Computed values

wurtzite cadmium(II) oxide, (11-20) slab, slab thickness = 3.6 Å
functional: PBEsol+D3
ionization energy: 6.12 eV

Na2C2PN (Pmm2)
functional: PET-OMat-S (machine-learned potential)
volume: 20.1 Å³/atom

Al2AgSrSi (Imm2), (010) slab, slab thickness = 10.9 Å
functional: vdW-DF-C09
work function: 3.31 eV

Pd6Sb2P (P31m), neutral palladium vacancy defect (11-fold site), 27-atom supercell
functional: HSEsol
density of states within about 0.4 eV of the Fermi level: 0.398 states/eV per atom

MgLa3Al2 (P-3m1), (11-20) surface, 8.0 Å film
functional: PET-OMat-S (machine-learned potential)
surface energy: 0.78 J/m2

Ti2GeN (R-3m)
functional: r²SCAN
density of states within about 0.2 eV of the Fermi level: 0.613 states/eV per atom
mean Fermi velocity: 4.161 10⁵ m/s

Fe2VTaP2 (Pmn21)
functional: r²SCAN
density: 9.455 g/cm³
mean distance to the nearest neighbour: 2.307 Å
lattice constant a: 3.520 Å
lattice constant b: 5.990 Å
lattice constant c: 6.756 Å
mean distance from V to its 15 nearest neighbours: 2.750 Å

Ni3Sr2 (Immm)
functional: GGA-PBEsol
remark: without LO-TO splitting
top optical phonon: 232 cm-1